Calculated properties

- isolated Cu adatom at an Ru-alloyed A-type step edge on Cu(111) (Ru in alternate edge sites): DFT-PBEsol (remark: the added element's arrangement is assumed) step attachment energy at the ascending step edge, relative to the terrace (negative if bound to the step) -0.959 eV
- intermediate in the aqueous cleavage of the Si-Si bond of SiH2(OH)-SiH2PH2 (a cluster model of phosphorus-doped silicon) by water, 3 further explicit waters, in pure water, direct path with no adduct; at this point: with the bond broken and a new group on the center: B3LYP-D4/C-PCM Si(central)–Si(leaving) bond length 4.181 Å
- Ir(111) surface with a 1/4 ML (2×2) oxygen overlayer in fcc hollow sites, Xe atom (bonded to Ir of the surface) of reacted XeF2 (split into Xe (on Ir) and 2 × F (on Ir)), coverage 0.98 per nm²: r2SCAN on r2SCAN+rVV10 geometries (remark: other products may be lower) Bader charge on Xe in the ground state 0.12 e, Bader charge on core-ionised Xe, counting the hole's positive charge 0.86 e, adsorbate Bader electron gain in the core-hole state (overstates charge transfer) 0.32
- aluminum (110) surface, bare before adsorption, with 17.8 × 10¹⁴ N atoms/cm² adsorbed, removal of one surface atom as Al(g), 0.90 nm² cell: r2SCAN+rVV10 (remark: not checked against measurements; a rebuilt layer, which a real surface needn't reach; an upper bound) energy of removal at the most favourable site found, using surface ligands where any are needed 4.31 eV
- gas-phase dissociative electron attachment e⁻ + HfCp(OMe)2 → Hf(OMe)2 + Cp⁻: PBE0-D3(BJ)//ωB97X-D3(BJ) (remark: not checked against measurements) minimum energy thermochemically required for the reaction at 0 K 2.52 eV
- amorphous InGaZnO4 of low density (5.53 g/cm³), mean spectrum of 32 random O atoms, defect-free, 1 eV broadening, energy scale calibrated to ZnO's measured peak: r2SCAN with a full core hole (remark: not checked against measurements; a learned potential made the glass) O K-edge XANES peak cross-section (only peak) 0.91 Mb
- hafnium zirconate (HfZrO4) (Cmmm, No. 65), H interstitial (H_i), with the pure elements as reservoirs: DFT-HSE06 (remark: a lower state may be missing; not checked against measurements) formation energy with the Fermi level at midgap -0.17 eV, q minimizing the formation energy E_f(q) at E_F = E_g/2 above the VBM 1 e, ΔE_f(q = +1) with the Fermi energy at the VBM -2.83 eV, ΔE_f(q = -1) with the Fermi energy at the VBM 5.48 eV
- S substituting for Si at the coincidence interface of tetragonal MoSi2(110) with Ru(0001), one solute atom per 1.24 nm², matched at 7:19 surface cells, rotated by 4.2°, Ru strained by 1.6% and 1.3%: DFT-r2SCAN (remark: not checked against measurements; an idealized interface, with no sites tried inside the Ru) segregation energy at the most stable site, relative to a substitutional site in bulk MoSi2 (negative = favorable segregation) -1.36 eV
- aqueous cleavage of the Si-Si bond of SiH3-SiH3 (a cluster model of silicon) by acid hydrolysis with H3O⁺, 3 further explicit waters, etchant at 1 mol/L, direct path with no adduct: r2SCAN-D4/SMD//B3LYP-D4 (remark: this method missed its lab check; probably too high, as the hydronium must stay beside the bond) reactant-complex free energy at 25 °C, referenced to the free reactants 33.0 kJ mol⁻¹, Gibbs free energy of the transition state (Si–O formation, Si–Si cleavage and 2 H transfers) relative to the separated reactants at 25 °C 160.6 kJ mol⁻¹, free energy of the product complex with respect to the isolated reactants at 25 °C -26.4 kJ mol⁻¹
- Si0.5Ge0.5(100) with Si–OH and Ge–H on every dimer, alternating sides along the dimer row, surface Si atom (bonded to Si and Ge, and to 2 O of the adsorbate; 1.3 Å below the adsorbate-free surface's top heavy atom) beside reacted H2O2 (split into O (on Si), OH (on Si) and H2O (with OH from the slab, with no bond to the surface)), coverage 0.82 per nm²: PBEsol ΔSCF on r2SCAN+rVV10 geometries (remark: one random arrangement of the alloy; other products may be lower) silicon 2p3/2 ionisation energy referred to the adsorbate-free surface's vacuum level after calibration against a single measured line 105.30 eV, Si 2p3/2 chemical shift referenced to the substrate's own Si 2p3/2 line 1.54 eV
- planar-constrained hexagonal h-Al0.67Sc0.33N with 50% of the cations replaced by Ga, stress-free, one quasi-random Ga24Sc16Al8N48 cell: DFT-r2SCAN (remark: not checked against measurements) relative energy (wurtzite phase = 0) 193.8 meV per formula unit
- *AlFI2 → *AlI2 + *F on the Al/Ni-terminated NiAl(110) facet: RPBE//rev-vdW-DF2 (remark: this method puts whole depositions too far uphill; a bond is so stretched that an adsorbate may be little more than its pieces) ΔE of reaction with adsorbates at infinite separation 0.57 eV
- atomic F adsorbed on N-terminated ε-TaN(10-11): detailed balance with unit sticking on rev-vdW-DF2 (remark: this method missed its lab check on binding energies) desorption rate constant at 200 °C, log10(k/s⁻¹) -51.7, desorption rate constant at 300 °C, log10(k/s⁻¹) -40.2, desorption rate constant at 400 °C, log10(k/s⁻¹) -32.1
- amorphous indium gallium zinc oxide with an atomic ratio of In:Ga:Zn = 4:1:1, random atom, defect-free: HSE06 ΔSCF on r2SCAN geometries (remark: not checked against measurements; a learned potential made the glass) site-averaged O 1s CLS (32 sites, site BE minus mean O BE in the defect-free film) 0.02 eV, ΔBE(O 1s) relative to the O mean in the defect-free film (min of 32 sites) -0.47 eV, O 1s BE shift vs. the defect-free film's O mean (highest of 32 sites) 0.88 eV, 1σ width of the O 1s core-level shift (CLS) distribution for 32 sites 0.33 eV, ΔE_B(O 1s) averaged over the 7 sites with a first coordination shell of 2 In and 1 Ga, measured from the mean O value in the film without defects 0.00 eV, O 1s XPS binding-energy shift from the element's average in the defect-free film (mean over the 3 sites with a bonding environment of 2 In, 1 Ga and 1 Zn) 0.35 eV
- aqueous cleavage of the Si-N bond of Si(OH)3-NH2 (a cluster model of silicon nitride) by water (helped by NH4⁺), 3 further explicit waters, etchant at 1 mol/L, associative path: DLPNO-CCSD(T)/CBS//B3LYP-D4 plus ωB97M-V/SMD solvation (remark: this method missed its lab check; the change with temperature is unreliable; ωB97M-V's Si-N barriers are far below those from measured etch rates) common logarithm of the transition-state theory (TST) rate per bond per second in 1 molar etchant at 80 °C 4.6
- AlMe2Cl adsorbed on 4H-SiC(000-1), with one H on each top C atom, coverage 1.02 per nm², intact: r2SCAN+rVV10 (remark: not checked against measurements) adsorption energy relative to ½ [AlMe2Cl]2 0.28 eV
- clean m-ZrO2(-111), C atom (in C2H6N; bonded to 3 H and N; C-N 1.44 Å) of reacted Zr(NMe2)4 (split into C6H18N3Zr (on O and Zr) and C2H6N (on Zr)), coverage 0.75 per nm²: HSE06 ΔSCF on r2SCAN+rVV10 geometries (remark: not checked against measurements; other products may be lower) carbon 1s binding energy minus that of carbon bonded to 3 hydrogen atoms and one nitrogen atom in gaseous Zr(NMe2)4 -0.77 eV
- Zr3As2 (Pnma, No. 62), r2SCAN structure, axes b < c < a: HSE06 + Boltzmann transport with a constant mean free path (remark: the same calculation in r2SCAN missed its lab check) n_H(295 K) from the magnitude of the mean Hall coefficient 1.16 ×10²² cm⁻³, carrier Hall mobility normalised to a mean free path of 1 nm at 295 K 1.67 cm²/Vs
- bare W(110) slab, WOCl4 adsorbed, 1.13 nm² cell, gas at 10 Pa: transition-state theory on optB88-vdW//r2SCAN+rVV10 (remark: not checked against measurements; the adsorbed molecule has a nearly broken bond) log₁₀ of the equilibrium fractional surface coverage of the undissociated molecule at 250 °C, reactions excluded 0.0
- Mo2Ni6P3 (Pmmn, No. 59), r2SCAN structure, axes a < c < b: PBEsol + Boltzmann transport with a constant mean free path (remark: the same calculation in r2SCAN missed its lab check) normal Hall coefficient at 295 K (low field along a, negative for n-type conduction) 4.20 ×10⁻¹⁰ m³/C, ordinary R_H at 295 K (H ∥ b, low-field limit, negative if electron-like) 7.45 ×10⁻¹⁰ m³/C, low-field ordinary Hall coefficient R_H at 295 K for B ∥ c 2.97 ×10⁻¹⁰ m³/C, ordinary ⟨R_H⟩ (295 K, B → 0, orientation average) 4.87 ×10⁻¹⁰ m³/C
- perovskite SrTiO3 with 2 Gd for Sr and 1 Sr vacancy in 4 formula units, lowest arrangement found, stress-free, space group Pm: r2SCAN+rVV10 (remark: not checked against measurements; 4f levels left out) relative contribution of O orbitals to the VB edge 0.95, Ti weight at the conduction band minimum (CBM) 0.93, O weight at the conduction band minimum (CBM) 0.05
- amorphous HfO2 surface with an F coverage of 6.7 nm⁻², reaction Hf* + 4 F* + 2 Hacac(g) → Hf vacancy + HfF2(acac)2(g) + 2 HF(g) at a top Hf atom (originally bonded to 5 F and 1 O), 1.19 nm² cell: HSE06-D3(BJ)//r2SCAN+rVV10 (remark: r2SCAN+rVV10 missed its lab check on which materials etch; one patch of a glass that a learned potential made; the surface is metastable, as it has a lower form) overall energy of reaction per atom etched 3.43 eV
- m-HfO2 (space group P21/c) with substitutional La at 6.25% and Si at 3.12% of cation sites plus charge-compensating vacancies at 1.56% of O sites, stress-free, one quasi-random Hf29La2SiO63 cell: DFT-PBEsol (remark: not checked against measurements) calculated energy gap (counting any defect levels) 4.1 eV
- gas-phase DEA channel CH2FCF3 + e⁻ → CH2FCF2⁻ (as loosely bound fragments) + F, parent molecule: 1,1,1,2-tetrafluoroethane: PBE0-D3(BJ)//ωB97X-D3(BJ) (remark: not checked against measurements) minimum energy thermochemically required for the reaction at 0 K 3.19 eV
- cyclo[C(CHC)CCCHCHCH] surface species on molybdenum (321): r2SCAN+rVV10//rev-vdW-DF2 (remark: the same calculation in rev-vdW-DF2 missed its lab check) ΔE_f [CH4(g)/H2(g) reference] 7.13 eV
- Fe substituting for In close to the interface between amorphous Al2O3 and bixbyite In2O3(001), 3.7 Å into the bixbyite In2O3 from interface 1: DFT-r2SCAN (remark: one site in one model; shallow levels aren't counted) energetically favored charge state for a Fermi energy at the top of the bixbyite In2O3 valence band 1 e, equilibrium charge state (E_F at the CBM of bixbyite-type In2O3) 0.00 e
- amorphous In-Zn-O with In:Zn = 1:2, In atom (neighbours O at 2.06, 2.07, 2.08 and 2.09 Å; H at 1.96 Å; nearest metal Zn at 2.85 Å; 1.96 Å from the defect) at interstitial H (charge 0; as H on metal; nearest metals Zn at 1.7 Å, In at 2.0 Å, Zn at 2.3 Å, In at 2.8 Å and In at 2.9 Å): LAK on r2SCAN geometries (remark: a learned potential made the glass; the structure isn't a minimum in HSE06; this form is never the stable one in HSE06) site-projected s spin magnetisation (PAW sphere) -0.006 electrons, α minus β p-electron population in the atom's PAW sphere 0.001 electrons, atomic d spin population ρ_d within the PAW radius 0.019 electrons
- reactant complex of the gas-phase reaction Ru(cymene) + Si(NH2)4 → RuH(NHSi(NH2)3)(cymene), triplet; second reactant: a molecular model of an amino group; surface modeled: silicon nitride; cymene: p-cymene: PBE0-D3(BJ)//ωB97X-D3(BJ) (ωB97X-V for some structures) (remark: not checked against measurements) ΔH_298 with respect to the isolated reactants -113.1 kJ mol⁻¹
- H-passivated Si(100)-2×1 with each dimer atom bonded to one H, reaction SiH3Me → SiH2Me* + H* (opening one of the surface's Si-Si bonds; SiH3Me = methylsilane), 1.18 nm² cell, gas at 10 Pa: transition-state theory on HSE06-D3(BJ)//r2SCAN+rVV10 (remark: r2SCAN+rVV10 missed its lab check on sticking probabilities) Arrhenius activation energy referenced to the adsorbed state at 250 °C 2.19 eV, log k (base 10, k in s⁻¹) for the surface reaction from the adsorbed state at 250 °C -8.2, log10 of the reverse rate constant in s⁻¹ at 250 °C -7.9, decadic logarithm of the reaction probability per incident molecule at 250 °C -20.8
- gaseous GaMe2(SMe2), name: (dimethyl sulfide)dimethylgallium: ωB97M-V//ωB97X-D3(BJ) (remark: not checked against measurements) adiabatic EA with the anion optimized to a complex of weakly interacting fragments 0.77 eV
- amorphous MoO3 surface bearing 4.1 OH groups per square nanometer, a model of the native oxide on Mo metal, MoO2Cl2 adsorbed on a full inhibitor layer of aniline (bound by aniline + OH* → C6H6N* + H2O; 2.7 per nm²), less one molecule per cell,, 1.46 nm² cell: r2SCAN+rVV10 (remark: not checked against measurements; a structure isn't fully relaxed; one patch of a glass that a learned potential made) energy change on adsorption of the intact molecule (negative if bound) -1.09 eV
- Al-terminated RuAl(100) with one Ru atom 4.3 Å below the surface replaced by Ir: rev-vdW-DF2 (remark: this method missed its lab check on pure metals; run without spin, though it may be magnetic) E_sub (Ir replacing Ru, solid Ir and Ru as references) -0.86 eV